Computed values

compound & system & theory & remark & exit angle of the reflected H (from the normal) [degrees] & scattering angle of the reflected H (from its incident direction) [degrees] \\
\hline
bare Ru(0001) & one impact of a neutral 5 eV H atom, incident along the normal, on a line that passes 0.77 Å from Ru at the top and 1.30 Å from Ru 2.0 Å below the top, slab at 0 K & r2SCAN molecular dynamics & not checked against measurements; one trajectory, not a mean; leaves out the loss to the electrons, which may be larger & 71 & 109 \\